Computed values

crystal	system	method	remark	Arrhenius activation energy of molecular desorption (250 °C) [eV]	log10 of the prefactor of molecular desorption in s⁻¹ (250 °C)	log10 of the rate constant of molecular desorption in s⁻¹ (150 °C)	log10 of the rate constant of molecular desorption in s⁻¹ (250 °C)	log10 of the rate constant of molecular desorption in s⁻¹ (350 °C)	log10 of the rate constant of molecular desorption in s⁻¹ (450 °C)
methyl-terminated amorphous SiO₂ with residual OH (2.8 Si-CH₃ and 1.4 OH per nm²), a model of SiOCH	AlCl3 adsorbed, 1.45 nm² cell	transition-state theory on r2SCAN+rVV10	not checked against measurements; one patch of a glass that a learned potential made; the slab may have a lower form	1.33	17.0	1.1	4.2	6.2	7.7